{"formula": "BaSrPb2O6", "sg": "Pmc21", "case": "gap: HSE06, wavelength: 633, pitch: 285, height: 316", "xc": "an index that was given by hand", "remark": "with an index that was given by hand", "flat-lens zone efficiency at λ = 633 nm [%]": 61, "real part of the film's complex refractive index at 633 nm": 2.74, "k (film, λ = 633 nm)": 0.03}
{"formula": "AlInCu2S4", "sg": "No. 121", "xc": "r²SCAN", "density [g/cc]": 4.19, "signed distance to the hull of all other phases (positive above) [meV/atom]": 4, "atomisation energy per atom [eV/atom]": 4.00}
{"formula": "AuMgLi4", "sg": "No. 191", "xc": "r²SCAN", "ΔEf [eV/atom]": -0.28}
{"formula": "ordered Hf0.5Zr0.5C", "sg": "No. 166", "case": "spin-orbit: if heavy", "xc": "the Boltzmann equation for a metal (r2SCAN, scaled by Ziman's formula, with PBEsol's spin-orbit correction)", "ρph(77 K) from Ziman's formula (r2SCAN, with any SOC correction) [uOhm cm]": 0.96}